Computed values

BLYP gives Zn substituting for Ga in YCu4Ga in Cmmm (1 in 6) (remark: doubtful: it includes the strain energy of another functional's geometry) a substitution energy of -0.09 eV. LDA predicts that a neutral vacancy on the silicon sublattice (V_Si) in Fe3Si in P4/mmm (32-atom cell) has a density of states within about 0.4 eV of the Fermi level of 0.974 states/eV per atom, a spin polarisation near the Fermi level of 11.09 %, a net spin moment of the cell of 27.11 μB and a largest spin moment on one atom of 2.218 μB. PBEsol predicts that the (11-20) MgZn2P2 surface in P-3m1 (3.9 Å film) has an electron affinity of 3.65 eV. PBEsol0 gives yttrium at the titanium position (Y_Ti) in ilmenite-type MgTiO3 (1 in 8) a theoretical widest gap near the Fermi level of 4.773 eV, a theoretical gap between filled and empty levels of 0.000 eV, a net spin moment of the cell of 1 μB and a largest spin moment on one atom of 0.146 μB. As measured, undoped MgTiO3 (geikielite, R-3) has a band gap of 3.7 eV. PBEsol predicts that the (10-10) Pd4Cu3Ga2 surface in P-3m1 (7.2 Å film) has a theoretical band gap of 0.00 eV. PBEsol gives a neutral Mg vacancy (next to 2 Al, 6 Ga and 4 Mg) in Mg6Ga5Al in Immm (36-atom cell) a density of states within about 0.4 eV of the Fermi level of 0.368 states/eV per atom. r2SCAN gives a neutral strontium-on-thallium antisite (Sr_Tl) (site 2 of 2) in SrTl2SnCl6 in R3 (30-atom cell, from the pure elements) a defect formation energy of -2.93 eV. HSEsol gives BaCaO2 in P-6m2 a theoretical band gap of 4.01 eV. HSE06 predicts that the (001) surface of CaMgTaN3 in P21/m (7.7 Å film) has an ionization potential of 5.53 eV. HSE06 gives copper at the palladium position (Cu_Pd) (12-fold site) in La3Pd5Si in C2/m (1 in 20) (remark: doubtful: it includes the strain energy of another functional's geometry) a substitution energy of 1.30 eV. PBEsol predicts that the (010) CoTi2S4 surface in C2/m (6.6 Å film) has a surface energy of 1.02 J/m². PBEsol predicts that molybdenum at the tungsten position (Mo_W) in WFePt2 in P4/mmm (1 in 8) has a substitution energy of -0.19 eV. r2SCAN+SOC gives a neutral Zn vacancy (site 1 of 2) in HfTiIr4Zn2 in P4/mmm (32-atom cell) a density of states within about 0.4 eV of the Fermi level of 0.238 states/eV per atom. LDA gives the (101) Ti5Sb3 surface in I4/mcm (12.0 Å film) (remark: doubtful: it includes the strain energy of another functional's geometry) a surface energy of 1.23 J/m². PBEsol gives Gd2Si2O7 in P2_1/c a lattice constant a of 4.715 Å, a lattice constant b of 10.98 Å, a lattice constant c of 5.641 Å, a density of 5.516 g/cm³, a mean distance to the nearest neighbour of 1.752 Å and a β of the conventional cell of 95.86 °. As measured, Gd2Si2O7 (Pna21) has a density of 5.33 g/cm³ (directly measured density). PBEsol predicts that sulfur at the antimony position (S_Sb) in Sr2Ti2Sb2OF2 in I4/mmm (1 in 8) has a density of states within about 0.4 eV of the Fermi level of 0.352 states/eV per atom. DSH gives a neutral Ca vacancy (site 1 of 3) in Ca5MnSe6 in C2/m (36-atom cell) a theoretical widest gap near the Fermi level of 2.484 eV, a net spin moment of the cell of 13 μB and a largest spin moment on one atom of 4.749 μB. MS-B86bl predicts that CoNi2Te2 in Ibam (remark: doubtful: it includes the strain energy of another functional's geometry) has an energy of formation of -0.12 eV per atom. r2SCAN+rVV10 predicts that Mn substituting for Cd (next to 1 S and 3 Te) in MgCdSTe in R3m (1 in 8) has a net spin moment of the cell of 5 μB and a largest spin moment on one atom of 4.290 μB. PBEsol predicts that Er substituting for Sr in SrSiO3 in Pm-3m (12.5% Er) (remark: doubtful) has a net spin moment of the cell of 2.383 μB and a largest spin moment on one atom of 2.366 μB. HSE06+D3(BJ) gives a neutral vacancy on the titanium sublattice (V_Ti) in Ti2Cl3Br3 in P-62m (24-atom cell) (remark: doubtful) a theoretical widest gap near the Fermi level of 1.328 eV. MACE-MPA-0 (machine-learned potential) predicts that Ba2Ag6In in P-3m1 has a volume of 25.9 Å³ per atom. MVS gives the (100) CoPt2Ni surface in I4/mmm (9.4 Å film) a density of states within about 0.2 eV of the Fermi level of 1.195 states/eV per atom, a spin polarisation near the Fermi level of -80.04 % and a largest spin moment on one atom of 2.320 μB. SCAN+rVV10 predicts that gallium at the zinc position (Ga_Zn) in Mg5Zn in R32 (1 in 8) (remark: doubtful: it includes the strain energy of another functional's geometry) has a substitution energy of -0.23 eV.